First-principles data

Formula; Space group; System; Method; Remark; Result
NH2- and H-passivated Si(100)-2×1 with one of each per dimer, lined up on opposite sides of the dimer row; -; reaction N-H* + BCl3 → N-BCl2* + HCl (first ligand exchange), simulation box cross-sectional area: 1.18 nm2; HSE06-D3(BJ)//r²SCAN+rVV10 with a ωB97M-V cluster correction; r2SCAN+rVV10 missed its lab check on barriers; "intrinsic activation energy (adsorbed state to transition state) 0.49 eV; ΔE‡ relative to separated reactants -1.12 eV; reverse barrier (from an intermediate) 0.48 eV; effective barrier with desorption included (largest climb from any state to a later one along the reaction path) 0.87 eV"
Mo; Im-3m; carbon interstitial at a coherent twin boundary (CTB) lying on (112); PBEsol on r²SCAN geometries; "not checked against measurements; may not be converged with the cell's size"; segregation energy at the lowest-energy site in the fault (negative = bound) -1.298 eV
gaseous TaClBr4; -; name: tetrabromochlorotantalum; ωB97X-D3(BJ); -; max. bond angle Br-Ta-Cl 180 °
a-InGaZnO (In:Ga:Zn = 1:1:2); -; "O atom (bonded to 2 In and 2 Zn; 3.91 Å from the defect) at an O vacancy holding one H (charge +1; as H on metal; the missing O was bonded to 1 In, 1 Ga and 2 Zn; nearest metals Zn at 1.6 Å, In at 2.0 Å, Ga at 2.5 Å, Zn at 3.1 Å and Zn at 3.3 Å)"; r²SCAN; "not checked against measurements; a learned potential made the glass; includes a lasting rearrangement of the glass; without the cell's charged background, about 0.2 eV higher per unit of positive charge; with the core hole its sign may differ"; "O 1s binding energy shift in the initial-state approximation, relative to the O mean in the pristine film 0.21 eV; O 1s BE shift (initial state only, same atom, defective minus pristine) 0.07 eV"
surface-fluorinated (-111)-oriented monoclinic HfO2 (fluorine areal density 18.3 nm⁻²); -; "C atom (in CH3; bonded to 3 H, and to Hf of the surface) of reacted InMe3 (split into C2H6In (on F) and CH3 (on Hf)), adsorption density 0.76 nm⁻²"; r²SCAN ΔSCF on r²SCAN+rVV10 geometries; "its lab check passed, but had no case like this; the surface is metastable, as it has a lower form; other products may be lower"; binding energy Eb of the carbon 1s level with respect to the vacuum level of the surface without adsorbates (calibrated to one measured line) 290.11 eV
ZrSi as a non-crystalline solid; -; amorphized by a melt-quench cycle; GGA-PBEsol; a learned potential made the glass; "density of states at the Fermi level 0.54 states/(eV atom); energy above the Cmcm crystal 0.337 eV/atom"
clean copper (111) surface; -; reaction Si(nPr)(OMe)3 → Si(nPr)(OMe)2* + OMe* (Si(nPr)(OMe)3 = trimethoxy(propyl)silane), 1.48 nm² of surface per supercell; r²SCAN+rVV10; this method missed its lab check on barriers; "barrier height measured from the adsorbed state 1.16 eV; apparent barrier (transition state vs. separated reactants) -0.12 eV"
gas-phase DEA reaction PdOF + e⁻ → PdF + O⁻; -; -; PBE0-D3(BJ)//ωB97X-D3(BJ); not checked against measurements; thermochemical reaction threshold ΔE(0 K) 1.49 eV
the aqueous cleavage of the In-O bond of In(OH)2(H2O)-OIn(OH)2(H2O) (a cluster model of In2O3) by H2SO4; -; 3 further explicit waters, etchant at 1 mol/L, its parts already together, a path on which the metal first binds the new group; r²SCAN-D4/SMD//B3LYP-D4; "this method missed its lab check; includes the metal's uptake of water; the metal may hold too few waters; forms with a further bridge, which can be much lower, were left out"; "relative Gibbs energy of the pre-reactive complex (25 °C, separated reactants as zero) -127.5 kJ/mol; free energy of the In–O bond-forming transition state TS1 relative to the isolated reactants at 25 °C -115.8 kJ/mol; ΔG of the first intermediate (bond unbroken, new non-aqua ligand on the metal) vs. separated reactants at 25 °C -159.1 kJ/mol; G_rel of the 2nd TS (2 H transfers, T = 25 °C, zero at isolated reactants) -127.2 kJ/mol; Gibbs free energy change at 25 °C from the separated reactants to the second intermediate, with the bond intact and a new non-water ligand on the metal center -124.4 kJ/mol; ΔG‡ for In-O bond cleavage via TS3 measured from the separated reactants at 25 °C -104.6 kJ/mol"
[Ru(C4H4NO2)(H2O)5]2+ cation in aqueous media; -; "octahedral, doublet, ligand bound by 1 amide N; ligand, in any protonation state: succinimidate"; ωB97M-V/SMD//B3LYP-D4 with no outer waters; -; "IAO partial charge of Ru 1.37 e; intrinsic atomic orbital charge on the succinimidate ligand -0.40 e; mean IAO fragment charge per aquo ligand 0.21 e; IAO charge on the most positive H 0.456 e; unpaired spin population on the Ru atom 0.93"
organosilicate glass (SiCOH) with two methyl groups to three Si (modelled as Si27C18O45H54); -; reaction Si-O + H2S → Si-SH + H-O of one molecule with one Si-O bond, at one 1.62 Å bond picked as typical, with the attacked Si bonded to 4 O, and the leaving O to 2 Si at an angle of 139° to the bond; rev-vdW-DF2 on r²SCAN+rVV10 geometries; "not checked against measurements; the glass is a bond-switching model"; pre-reaction complex (PRC) formation energy from the free gas molecule and the empty glass host -0.35 eV
CuAl; C2/m; anti-site disordering, long-range order parameter S = 0.90, with 1 fully ordered and 0 fully disordered; r²SCAN on PBEsol geometries; -; "approximate Al share of the projected DOS at the Fermi level 26 %; approximate Cu share of the projected DOS at the Fermi level 74 %"
ZrOsSi; Pnma; r²SCAN geometry, b < a < c setting; r²SCAN with spin–orbit coupling; it has a gap, or nearly one, in some functional, so may be no metal; Sharvin conductance per unit area through the (111) plane 0.0502 ×10¹⁵ S/m²
sapphire (Al2O3); -; Ni(Al), global-minimum configuration found for each charge state; HSE; "the supercell may bias an open shell's anisotropy; not checked against measurements"; "lowest principal elastic dipole moment at charge -1 and EF = Ev (positive sign: defect expands the lattice) 1.9 eV; intermediate principal value of the elastic dipole tensor (positive = expansive) for charge state -1, Fermi level at the VBM 10.7 eV; largest principal value of the elastic dipole tensor in charge state -1 with the Fermi level at the VBM (positive for lattice expansion) 10.7 eV"
S-site Hf in free-standing 2H-WS2 single layer; -; -; rev-vdW-DF2; -; lowest-energy charge state for a mid-gap Fermi level 0.00 e
amorphous Si3N4 with 4.3 NH2 and 4.3 NH per nm², carrying the product of Mo(cht)(CO)3 → Mo(cht)(CO)2* + CO; -; reaction Mo(cht)(CO)2* + H2 → MoH(cht)(CO)2* + H* (with that H on an atom that held the fragment), 1.16 nm² cell; r²SCAN+rVV10; "its edge-sharing tetrahedra may be unusually reactive; one patch of a glass that a learned potential made; other bonds change too; the reference surface relaxed to a lower form; the slab has a lower form"; "d(H–N) of the new bond in the product 1.04 angstrom; d(Mo–H) of the new bond in the product 1.79 angstrom"